{"compound": "Cu6AuSn", "space_group": "P-6m2", "method": "r²SCAN", "electronic DOS in a window of about ±0.2 eV centered on the Fermi energy [states/eV per atom]": 0.316}
{"compound": "AlSe", "space_group": "Fm-3m", "method": "r²SCAN", "electronic DOS in a window of about ±0.2 eV centered on the Fermi energy [states/eV per atom]": 0.436, "avg. Fermi velocity v_F [10⁵ m/s]": 8.575}
{"compound": "CsTaI3", "space_group": "P63/mmc", "method": "r²SCAN", "remark": "doubtful: the k-mesh, or the interpolation on it, may be too coarse", "electronic DOS in a window of about ±0.2 eV centered on the Fermi energy [states/eV per atom]": 0.335}
{"compound": "Hf3Te2", "space_group": "I4/mmm", "method": "r²SCAN", "electronic DOS in a window of about ±0.2 eV centered on the Fermi energy [states/eV per atom]": 0.389}
{"compound": "ZrTiTe4", "space_group": "P2/m", "system": "-2.4% biaxial strain in the (100) plane", "method": "LDA", "remark": "doubtful: the average over energy may be far from the value at the Fermi level itself, and can even change the other way", "electronic DOS in a window of about ±0.2 eV centered on the Fermi energy [states/eV per atom]": 0.383}
{"compound": "NbAlMo6", "space_group": "P4/mmm", "system": "+4.5% biaxial strain in the (001) plane, other dimensions held", "method": "M11-L", "electronic DOS in a window of about ±0.2 eV centered on the Fermi energy [states/eV per atom]": 0.974}
{"compound": "Ga3Al2PSb4", "space_group": "R3m", "method": "LDA", "electronic DOS in a window of about ±0.2 eV centered on the Fermi energy [states/eV per atom]": 0.040}
{"compound": "MgZn8", "space_group": "I4/mmm", "method": "PBEsol", "electronic DOS in a window of about ±0.2 eV centered on the Fermi energy [states/eV per atom]": 0.299}
{"compound": "UPtP2", "space_group": "P4/nmm", "method": "PBEsol+SOC", "electronic DOS in a window of about ±0.2 eV centered on the Fermi energy [states/eV per atom]": 1.257, "largest single-site spin moment (m_max) [Bohr magnetons]": 0.391, "largest orbital moment magnitude on any atom [Bohr magnetons]": 0.601}
{"compound": "Fe2Pt2PdNi2", "space_group": "C2/m", "system": "-0.5% uniaxial strain along [001]", "method": "BEEF-vdW", "electronic DOS in a window of about ±0.2 eV centered on the Fermi energy [states/eV per atom]": 0.848, "spin polarisation near the Fermi level [%]": -60.46, "largest single-site spin moment (m_max) [Bohr magnetons]": 2.878}
{"compound": "Cs2WI6", "space_group": "Fm-3m", "method": "r²SCAN", "electronic DOS in a window of about ±0.2 eV centered on the Fermi energy [states/eV per atom]": 1.267, "G_Hill [GPa]": 5.75, "isotropic Young's modulus in the Voigt–Reuss–Hill (VRH) scheme [GPa]": 14.70, "second-order elastic constant C11 [GPa]": 15.98, "second-order elastic constant C12 [GPa]": 8.68, "second-order elastic constant C44 [GPa]": 7.79}
{"compound": "CrRu3", "space_group": "Pm-3m", "system": "+0.8% uniaxial strain along [001]", "method": "HSE06", "electronic DOS in a window of about ±0.2 eV centered on the Fermi energy [states/eV per atom]": 0.674}
{"compound": "La2Pd3CuGa4", "space_group": "P-4m2", "system": "-2.4% uniaxial strain along [100]", "method": "PBEsol", "electronic DOS in a window of about ±0.2 eV centered on the Fermi energy [states/eV per atom]": 0.629, "longitudinal stress in uniaxial tension (+) or compression (−) [GPa]": -1.852}
{"compound": "YbPd2Pt", "space_group": "P4/mmm", "system": "-1.6% biaxial strain in the (001) plane", "method": "PBEsol", "electronic DOS in a window of about ±0.2 eV centered on the Fermi energy [states/eV per atom]": 0.964, "avg. Fermi velocity v_F [10⁵ m/s]": 3.501, "strain energy [meV/atom]": 4.556, "average in-plane stress (tensile positive) [GPa]": -2.937}
{"compound": "CoAg2Sn4", "space_group": "C2/m", "system": "on the lattice of PdAg2Sn4", "method": "optB88-vdW", "electronic DOS in a window of about ±0.2 eV centered on the Fermi energy [states/eV per atom]": 0.404}
{"compound": "Ag3In2", "space_group": "Fddd", "method": "LDA (VWN)", "electronic DOS in a window of about ±0.2 eV centered on the Fermi energy [states/eV per atom]": 0.308}